Calculated properties

Formula	Symmetry	Functional	Average DOS within approximately ±0.2 eV of the Fermi level [states/eV per atom]
TaWSe4	Cm	r2SCAN+rVV10	0.451